Computed values

At the r²SCAN+rVV10 level, wurtzite GaN alloyed with Zn at 8.33% of the metal sites and O at 8.33% of the non-metal sites (cell and ions relaxed to zero stress, single Ga44Zn4N44O4 SQS cell) (remark: not checked against measurements) shows an electromechanical coupling kt² of 1.8 %.